Computed values

Cu3In2GaS3Se3 (space group P31m, trigonal) by r²SCAN (remark: doubtful: it includes the strain energy of another functional's geometry) → CuInSSe–CuGaSSe mixing energy (P3m1 endmembers as reference) -5.733 meV/atom